First-principles data

first transition state (TS1) for breaking the Si-N bond of the Si3N4 model cluster Si(NH2)2(OH)-N(SiH3)2 with H2PO4⁻(aq), 3 further explicit waters, etchant at 1 mol/L, associative path; at this point: Si-O forms by B3LYP-D4/C-PCM => Si–N_LG distance (LG: leaving group) 1.723 angstrom, imaginary frequency (absolute value) 48 1/cm, length of the partially formed Si-O bond 2.407 angstrom, angle between the incoming and leaving groups at the reaction center 84 degrees
second intermediate in the aqueous cleavage of the Si-N bond of Si(OSiH3)(NH2)2-NHSiH3 (a cluster model of silicon oxynitride) by H2PO4⁻, 3 further explicit waters, etchant at 1 mol/L, associative path; at this point: adduct by B3LYP-D4/C-PCM => Si–N_LG distance (LG: leaving group) 1.974 angstrom